DFT results

Calculations on La<sub>2</sub>Ru<sub>12</sub>Si<sub>7</sub> in #174 with r2SCAN yield a resistivity times mean free path along worst axis of 40.8 ×10⁻¹⁶ Ω m².